We ran DFT (PBEsol) on AuIn2 (Fm-3m) (+1% biaxial strain in the (111) plane) and found that its ρλ perpendicular to the c-axis is 11.26 10⁻¹⁶ Ω m², its out-of-plane (c-axis) ρλ product is 11.69 10⁻¹⁶ Ω m² and its direction-averaged in-plane stress σip (positive for tension) is 0.968 GPa.
We ran HSE06@PBE on CaAl2Si2-type As2BaMg2 and found that its theoretical bandgap energy is 1.7 eV.